DFT results

Ba7I2F12 in P-6, (0001) surface / r²SCAN / surface energy σ 0.48 J/m²
HfTi12 in P-6, hexagonal, spin polarisation off / r²SCAN / formation enthalpy 0.01 eV atom⁻¹
KCuCO3 in Cmce, orthorhombic / r²SCAN / density ρ 3.29 g/cm3 / decomposition energy (negative if stable) 12 meV per atom / cohesive energy 4.95 eV atom⁻¹
Mg3CdV4F16 in Cmmm, orthorhombic / r2SCAN+U / maximum atomic magnetic moment μ_max 2.29 μB / Js 0.00 T / ferromagnetic stabilization energy relative to the lowest competing magnetic order -20 meV per magnetic atom
CaMn2As2 in P-3m1 / r²SCAN / density ρ 4.62 g/cm3 / decomposition energy (negative if stable) -117 meV per atom / cohesive energy 3.77 eV atom⁻¹
TiO2 in C2/m, monoclinic / r²SCAN / formation enthalpy -3.28 eV atom⁻¹ [measured: TiO2 (phase not stated): formation enthalpy = -3.264 eV/atom (298 K)]
RuSi2 in Cmce, orthorhombic / HSE / computed smallest direct band-gap energy Eg,dir 1.14 eV / computed band gap with SOC 1.15 eV
Li7TaO6 in R3, rhombohedral / r2SCAN+rVV10 / density ρ 4.24 g/cm3 / decomposition energy (negative if stable) 38 meV per atom / cohesive energy 5.01 eV atom⁻¹
Cu3Sb in P6_3/mmc, hexagonal / r²SCAN / bulk modulus 110 GPa
Cu2NiO4 in C2/c, monoclinic, (010) facet / r2SCAN+U+rVV10 / surface energy σ 0.84 J/m²
Hf4Ga3 in I-43d, cubic, (321) facet / r²SCAN / surface energy σ 1.94 J/m²
TaNi5Te2 in I4/mmm, tetragonal / r2SCAN+rVV10 / exfoliation energy 34.8 meV/Å² / exfoliation energy excluding the vdW contribution 10.7 meV/Å²
HfIn in Cmcm, orthorhombic, (010) facet / r²SCAN / WF 4.63 eV
Mg2Zn(CN2)3 in R-3c, rhombohedral / r²SCAN / computed smallest direct band-gap energy Eg,dir 3.67 eV
Bi4Ga5Rh3O18 in P2, monoclinic / r²SCAN / formation enthalpy -1.53 eV atom⁻¹
LiMgSiS in R-3m, neutral S vacancy / r²SCAN / ΔM_tot per vacancy 0.00 μB
Zr5Pt2In4 in Pnma, orthorhombic, (001) facet / r²SCAN / surface energy σ 1.55 J/m²
BaCu2VO5 in P2_12_12_1, orthorhombic / HSE / computed bandgap energy 3.05 eV
La2Cu3O6 in Cmmm, orthorhombic / a learned potential, on slabs that it relaxed and DFT didn't / Wulff-averaged surface energy from slabs optimized by a machine learning interatomic potential without DFT relaxation 0.85 J/m² / Wulff area fraction of the main facet family from slabs relaxed with a machine-learning potential but not with DFT 37 % / equilibrium crystal shape (ECS) flatness (slabs relaxed by ML potential, not DFT) 1.75 / elongation of the Wulff construction from slabs optimized with a machine learning interatomic potential but not with DFT 1.14 / Wulff shape sphericity (MLIP-relaxed slabs, no DFT relaxation) 0.88
CaPdO2 in P4/mmm, (101) surface / r2SCAN+rVV10 (remark: perhaps lowered by a distortion) / surface energy σ 1.15 J/m²
Pb2YSbO6 in C2, monoclinic / r²SCAN / density ρ 8.21 g/cm3 / cohesive energy 4.97 eV atom⁻¹
YFeGe2O7 in C2/m, monoclinic / r2SCAN+U / magnetic moment per atom 0.00 μB/atom
AcSBr in Pnma / r2SCAN+rVV10 / magnetic moment per atom 0.00 μB/atom
Mn12Al14Pb3 in P4/mmm / r²SCAN / magnetic moment per atom 0.00 μB/atom
MgAl3SnN5 in I-4 / r²SCAN / volume per atom 11.7 Å^3/atom
HfNF in Pmmn, orthorhombic / r2SCAN+rVV10 / density ρ 9.09 g/cm3 / decomposition energy (negative if stable) 85 meV per atom / cohesive energy 6.96 eV atom⁻¹
ZrRh2SnSb2 in P-4m2, tetragonal, (001) facet / RPBE / E_ads of CO (RPBE) -1.18 eV / E_ads of CH3 (RPBE) 0.87 eV / E_ads(CO) − E_ads(CH3) (RPBE) -2.05 eV
Pt3GaSi5 in Pmn2_1, orthorhombic / r²SCAN / volume per atom 16.2 Å^3/atom
Ca2Ir2In in Immm, orthorhombic / r²SCAN / density ρ 8.75 g/cm3 / decomposition energy (negative if stable) 12 meV per atom / cohesive energy 4.71 eV atom⁻¹ / D(EF) 0.36 per eV per atom
RhIrB2 in P-6m2, hexagonal, slab: large / r²SCAN / E_ads of H2O (r2SCAN) -0.60 eV
Mn4Sb2O9 in Pbcn, orthorhombic / r2SCAN+U / shear modulus 47 GPa / Young's modulus 126 GPa
Ac2Ti3O9 in I4/mcm, tetragonal / r²SCAN / volume per atom 13.1 Å^3/atom